Sn-alloyed anatase TiO$_{2}$ with 1 Sn on the Ti sublattice per 8 formula units (stress-free, space group P-42m, the ideal anatase cell's axes a ≤ b) was studied in r2SCAN+rVV10 (remark: this method missed its lab check), where its wavenumber of the soft transverse optical phonon polarised along a equals 127 cm^-1, its soft-mode frequency along the b axis equals 127 cm^-1, its soft phonon frequency for polarization along c equals 309 cm^-1, its fractional soft-mode contribution to ε$_{ion}$ along a equals 0.15, its ratio of the soft-mode dielectric strength to the ionic permittivity along b equals 0.15 and its soft-mode dielectric strength normalised to the sum over all polar phonons (E ∥ c) equals 0.37.
the gas-phase reaction In(NMe2)2(OH) → In(NMe2)2 + OH was studied in ωB97M(2)//PBE0-D3(BJ) (remark: not checked against measurements), where its bond-breaking enthalpy at 298 K equals 365.8 kJ/mol.
Within scalar-relativistic PBE0, a free pair of neutral fluorine and iridium atoms (lowest electronic state found, relative to the separate atoms) (remark: not checked against measurements; lacks spin-orbit coupling, which matters here) is found to have a pair interaction energy at an interatomic distance of 1.4 Å of 2.125 eV, a pair interaction energy at an interatomic distance of 1.5 Å of -1.102 eV and a pair interaction energy at an interatomic distance of 1.6 Å of -2.748 eV.
Within PBEsol on r2SCAN geometries, vacancy-mediated migration of tantalum in moly disilicide (space group I4/mmm, #139) (on Mo's site, paired with a vacancy of Mo, rich limits set by the pure elements or spontaneous vacancies, ignoring other compounds) (remark: the same calculation in r2SCAN missed its lab check; may not be converged with the cell's size; a structure wasn't relaxed in its final electronic state; an upper bound; diffusion in real samples may be far faster) is found to have an activation energy of diffusion with equilibrium vacancies, Mo-rich of 10.05 eV and an activation energy of diffusion with equilibrium vacancies, Si-rich of 8.25 eV.
Within LDA, (Be, Si)-codoped w-AlN with Be on 4.17% and Si on 4.17% of cation sites (stress-free, one quasi-random Al44Be2Si2N48 cell) (remark: the same calculation in r2SCAN+rVV10 missed its lab check) is found to have a thickness coupling coefficient kt² of 7.5 %.
A C atom (in C6H18N3Ti; bonded to 3 H and N; C-N 1.44 Å) of the adsorbed product of the step Ti(NMe2)4 → Ti(NMe2)3* + NMe2* on pristine molybdenum (110) substrate (coverage 0.89 per nm²) was studied in RPBE ΔSCF on r2SCAN+rVV10 geometries (remark: its lab check passed, but had no case like this; the product may have lower forms; the hole is probably overscreened in this small cell), where its C 1s core-level binding energy (CLBE, Fermi-level reference, aligned to one measured peak) equals 285.63 eV.
The (211) surface of ZrC (space group Fm-3m) (15.4 Å slab, relaxed in the 1×1 cell, a cut that shares one atomic plane's atoms between the two sides, with C outermost on one side and Zr on the other, on the side cut with Zr outermost, for the C atom 0.76 Å below the outermost atom) was studied in r²SCAN (remark: may depend on the slab's thickness; a molecule has left the face, so the crystal has begun to decompose; r2SCAN probably overstates the clean faces' magnetism), where its atomic displacement along the outward surface normal from the bulk-truncated position equals 0.02 angstrom, its displacement parallel to the surface from the ideal bulk site equals 0.07 angstrom, its net Bader charge equals -1.98 e, its minimum C-Zr distance equals 2.205 angstrom and its on-site magnetic moment m equals 0.02 μ_B.
Al$_\text{i}$ in Al$_{3}$Ir (space group P6$_{3}$/mmc, #194) was studied in RPBE + transition-state theory with r2SCAN vibrations (remark: the same calculation in r2SCAN missed its lab check on diffusion in compounds; may depend on the cell's size; may not be converged with the cell's size; the crystal distorts easily, so it may depend on the cell; an unusually large prefactor, for which the harmonic approximation is untested), where its log10 of the defect diffusion coefficient along the c axis in cm²/s at 300 °C equals -13.0.
Within ωB97M-V//PBE0-D3(BJ), the gas-phase reaction TaEt5 → TaHEt4 + C2H4 (remark: not checked against measurements) is found to have a molar enthalpy of reaction, Δ_rH_m, at 298 K of 103.8 kJ/mol, a reaction Gibbs free energy at 298 K and 1 bar of 55 kJ/mol, a reaction Gibbs free energy at 500 K and 1 bar of 22 kJ/mol and a reaction Gibbs free energy at 700 K and 1 bar of -9 kJ/mol.
Within r²SCAN, an O atom (bonded to 3 In; 3.73 Å from the defect) at interstitial H (charge -1; as a hydroxyl; nearest metals In at 2.6 Å, In at 2.6 Å, Zn at 2.7 Å, Zn at 2.8 Å and Zn at 3.0 Å) in amorphous indium gallium zinc oxide with an atomic ratio of In:Ga:Zn = 2:1:2 (remark: not checked against measurements; a learned potential made the glass; it may ionize in a larger cell; metals trap two of the electrons, and in HSE06 such forms are almost never as stable as charge +1; includes a lasting rearrangement of the glass; without the cell's charged background, about 0.2 eV higher per unit of positive charge; with the core hole its sign may differ) is found to have an O 1s XPS binding energy shift (initial-state approximation) referenced to the mean of all O sites in the defect-free film of -0.04 eV and an O 1s binding energy shift in the initial-state approximation, relative to the same atom without the defect of 0.11 eV.
a free pair of neutral cobalt and platinum atoms (lowest electronic state found, head-on collision, by centre-of-mass energy) was studied in scalar-relativistic r2SCAN (remark: not checked against measurements), where its r$_{min}$(E = 300 eV) equals 0.862 angstrom, its r$_{min}$(E = 1000 eV) equals 0.651 angstrom and its r$_{min}$(E = 3000 eV) equals 0.4757 angstrom.
An inhibitor layer of benzotriazole (bound by benzotriazole → C6H4N3* + ½ H2) on clean (111) surface of copper (1.48 nm² cell, 0.7 molecules per nm²) was studied in r2SCAN+rVV10, where its average N-Cu bond length to the surface equals 2.04 angstrom, its mean Q$_{Bader}$ of a molecule's largest adsorbed fragment equals -0.61 e and its Δμ per cell vs. the uninhibited surface (positive for positive end outward) equals 0.38 e Å.
Within HSE06 on r2SCAN geometries, Ni$_\text{i}$ diffusion in titanium diboride (space group P6/mmm, #191) (remark: not checked against measurements; a hybrid on so coarse a k-mesh is unreliable in a metal) is found to have a migration barrier within the (001) plane of 0.36 eV.
Within r2SCAN on HSE06 geometries, the F$_\text{i}$-H$_\text{i}$ associate in m-zirconium(IV) oxide (charge -1, spin 1/2, about C1 symmetry, nucleus: Zr with 7 O at 2.08 to 2.27 Å, 3.24 Å from the atom with the most spin) (remark: hardly checked against measurements for such a metal; this charge is never the stable one; much of the isotropic part may be the PAW potential's error; the isotropic part is numerically unsure by about 3 MHz; the orbital term is left out, and may be large; the isotropic part lacks core polarization; in a test radical the isotropic part was over 25% off the all-electron value) is found to have a ⁹¹Zr isotropic hyperfine coupling constant of 23.9 MHz.
Ag$_\text{Ti}$ in rutile (titanium(IV) oxide) (net spin 0 μB at charge -1 and 1 μB at charge -2, in a metastable form at charge -2) was studied in HISS + one-dimensional multiphonon theory with HSE06 coupling (remark: the spin is unsure; a lower electronic state was found; depends on the cell's size; the host also self-traps holes; other routes probably dominate; such values missed their lab check badly, and real capture can be far faster), where its σ$_{p}$(T = 300 K) for direct multiphonon capture of a hole at a defect of charge -2 equals 1.1e-17 cm².
a short-circuited ZrB$_{2}$(0001)/GaN(0001)/ZrB$_{2}$(0001) capacitor with a wurtzite film and B-terminated electrodes (8 cation planes thick, AlB2-type ZrB2 strained to fit the film, abrupt single-domain model) was studied in PBEsol on r2SCAN+rVV10 geometries (remark: the same calculation in HSE06 missed its lab check; sensitive to the k-mesh; a band edge is near the Fermi level in r2SCAN+rVV10, so carriers may spill into the film; in GaN, electron barriers came out too high and hole barriers too low), where its n-type Schottky barrier with polarisation pointing away from the interface equals -0.08 eV, its electron barrier Φ$_{e}$ at the interface with positive bound polarization charge equals 1.16 eV, its E$_{F}$ − E$_{V}$ at the interface that the polarisation points away from equals 1.96 eV and its Schottky barrier for holes Φ$_{Bp}$ (P toward the contact) equals 0.72 eV.
Y$_\text{Al}$ in alpha-aluminum(III) oxide was studied in HSE06, where its E$_{ZPL}$ (electron capture, initial charge +1) equals 7.75 eV, its d$_{FC}$ (electron capture, initial charge state +1) equals 1.61 eV, its mean phonon energy ħω for electron capture at q = +1 equals 83 meV, its HR factor S, lower limit (e⁻ capture, charge state +1) equals 19.4, its classical barrier for electron capture by multiphonon emission at a center of charge +1 equals 5.86 eV and its emission peak energy for radiative electron capture in charge state +1 equals 6.14 eV.
Within PBEsol on r2SCAN geometries, slip by 1/2[1-10] on the (111) plane in gallium(III) antimonide (space group F-43m, #216) (in the shuffle set, with 2×10²⁰ free electrons per cm³) (remark: not checked against measurements) is found to have a γ$_{usf}$, relaxed parallel as well as perpendicular to the slip plane of 757 mJ/m².
A C atom (in a molecule with no bond to the surface; bonded to H and 2 N) of intact adsorbed imidazole on SiO$_{2}$ (amorphous, 4.1 surface OH per nm²) (coverage 0.69 per nm²) was studied in HSE06 ΔSCF on r2SCAN+rVV10 geometries (remark: not checked against measurements; one small patch, and a learned potential made the glass; the surface is metastable, as it has a lower form), where its core-level C 1s binding-energy shift (relative to C bonded to H and 2 N in gaseous imidazole) equals -0.09 eV.
the gas-phase reaction CoCp(CO)2 + Si(NH2)4 → Co(NHSi(NH2)3)(CO)2 + CpH (second reactant: a molecular model of an amino group; surface modeled: silicon nitride) was studied in transition-state theory with Eckart tunneling on r2SCAN-D4//ωB97X-D3(BJ) (remark: not checked against measurements; another of the model's groups binds in the highest saddle, which may lie too low; needs a change of spin, so may be far slower), where its log10 of the HPL rate coefficient (cm³ molecule⁻¹ s⁻¹) on the triplet PES at 100 °C equals -35.1, its log10 of the HPL rate coefficient (cm³ molecule⁻¹ s⁻¹) on the triplet PES at 200 °C equals -30.7, its log10 of the HPL rate coefficient (cm³ molecule⁻¹ s⁻¹) on the triplet PES at 300 °C equals -27.8 and its log10 of the HPL rate coefficient (cm³ molecule⁻¹ s⁻¹) on the triplet PES at 400 °C equals -25.7.
chlorine interstitial (Cl_i) in amorphous Ga-Zn oxide with Ga:Zn = 5:1 (at a site where it rests at charge -1 as a chloride ion, with Cl bonded to Ga at 2.38 Å, Ga at 2.44 Å, Zn at 2.82 Å, Fermi level at the conduction band minimum, against ½Cl2) was studied in DD-PBE0 (remark: a learned potential made the glass; not checked against measurements; one site in one model), where its energy of formation for charge state -1 equals -1.91 eV.
indium-doped AlN, hexagonal BN-like polymorph with planarity enforced, 8.33% cation-site doping (stress-free, one quasi-random Al44In4N48 cell) was studied in r2SCAN+rVV10, where its average Bader charge of Al equals 2.52 e, its average Bader charge of In equals 1.66 e and its average Bader charge of N equals -2.45 e.
Within HSE06 on r2SCAN geometries, a metal with a share of the trapped electrons at an O vacancy holding one H (charge -1; with two electrons trapped on metals) in amorphous Ga-Zn oxide (Ga:Zn = 1:2) (remark: such values missed their lab check; a learned potential made the glass; some sites include a lasting rearrangement of the glass; most sites are probably less stable than at charge +1) is found to have an absolute ⁷¹Ga C_Q (mean of 4 sites where that metal is Ga) of 26.6 MHz, a smallest magnitude of the ⁷¹Ga quadrupole coupling constant C_Q over 4 sites where the metal is Ga of 20.5 MHz, a max abs(C_Q) of ⁷¹Ga for 4 sites with Ga as that atom of 34.1 MHz and a standard deviation (1σ) of the magnitude of the ⁷¹Ga quadrupolar coupling constant C_Q over 4 sites where that atom is Ga of 5.6 MHz.
an unsupported (-101) nanosheet comprising 12 cationic layers of m-HfO$_{2}$ (P21/c) (bare) was studied in one-shot HSE06 on r2SCAN+rVV10 orbitals and geometries (remark: not checked against measurements; the k-mesh can miss a band edge), where its IP (average of both sides) equals 7.64 eV, its electron affinity χ (two-surface average) equals 1.93 eV and its calculated band gap (counting any surface states) equals 5.71 eV.
Within PBE0-D3(BJ)//ωB97X-D3(BJ), the gas-phase ion-pair formation e⁻ + WOCl4(PMe3) → WCl4(PMe3)⁺ + O⁻ + e⁻ (remark: not checked against measurements) is found to have a 0 K thermochemical limit for the reaction of 11.28 eV.
the loss of F⁻ from TaF$_{3}$ on gas-phase electron attachment to leave neutral TaF$_{2}$ was studied in r2SCAN-D4//ωB97X-D3(BJ) (remark: not checked against measurements; a ground state's spin is unsure), where its 0 K thermochemical limit for the reaction equals 3.19 eV.
Within ωB97M-V/SMD//B3LYP-D4, the second transition state of water attack on the GeO$_{2}$ model cluster Ge(OH)$_{2}$F-OGe(OH)$_{3}$ in aqueous solution (Ge–O cleavage pathway) (3 further explicit waters, in pure water, associative path; at this point: H transfer) is found to have a Ge(central)–O(leaving) Wiberg index of 0.69, a charge of the central Ge in Knizia's intrinsic atomic orbital scheme of 1.77 e and an IAO partial charge of the leaving oxygen atom of -0.94 e.
The reaction SiH4(g) → SiH3* + H* (dissociative adsorption) at the two atoms of one dimer (bare Si and bare Si) on clean Si(001)-2×1, with one P atom in the nearest like top site that isn't bonded to the site (2.36 nm² cell) was studied in RPBE//r2SCAN+rVV10 (remark: r2SCAN+rVV10 missed its lab check on barriers), where its activation barrier from the adsorbed state equals 0.28 eV, its TS energy vs. separated reactants equals 0.32 eV, its reverse barrier height E$_{b}$,rev equals 2.07 eV and its overall activation energy, largest rise from any state to a later one equals 0.32 eV.
Within optB88-vdW//r2SCAN+rVV10, the reaction N-H* + RuCpEt(CO)2 → N-RuEt(CO)2* + CpH (RuCpEt(CO)2 = dicarbonyl(cyclopentadienyl)(ethyl)ruthenium) at a full inhibitor layer of acetylacetone (enol) (bound by Hacac + NH2* → C5H7O2* + NH3; 3.4 per nm²) on NH$_{2}$/NH-terminated amorphous Si$_{3}$N$_{4}$ (4.3 NH$_{2}$/nm², 4.3 NH/nm²) (1.16 nm² cell) (remark: not checked against measurements; from a constrained structure, not a true saddle; its edge-sharing tetrahedra may be unusually reactive; one patch of a glass that a learned potential made; the slab has a lower form) is found to have an apparent activation energy relative to the separated reactants of 4.79 eV, an E$_{a}$ from the adsorbed state of 5.62 eV and a change in transition-state energy due to the inhibitor (inhibited − uninhibited, most favorable site on each) of 4.16 eV.
interstitial H near SiO$_{2}$ on the (0001) and (000-1) faces of 4H-SiC (1.1 Å into the amorphous SiO2 from interface 2, the C face, (000-1), of 4H-SiC against SiO2, bonded to 1 O at charge +1, bonded to 1 O at charge -1) was studied in r²SCAN (remark: one site in one model; shallow levels aren't counted; probably a metastable form; the H stays a proton, with its electrons on the stack's own atoms; its depth differs with its charge), where its stable charge state q at E$_{F}$ = E$_{V}$ (4H-SiC) equals 1 e and its stable charge state for E$_{F}$ at the 4H-SiC conduction band minimum equals -1 e.
the reaction Rh(CH$_{2}$CHCH$_{2}$)* + O* → Rh(CH$_{2}$CHCH)* + OH* on the Rh(111) surface was studied in r2SCAN+rVV10//rev-vdW-DF2 (remark: the same calculation in rev-vdW-DF2 missed its lab check; the slab's lower magnetic state isn't used), where its activation barrier from reactants adsorbed at infinite separation equals 1.38 eV.
Within r2SCAN-D4//PBE0-D3(BJ), the gas-phase reaction Si(NMe2)3(OiPr) → SiH(NMe2)3 + Me2CO (remark: not checked against measurements) is found to have a molar enthalpy of reaction, Δ_rH_m, at 298 K of 168.6 kJ/mol.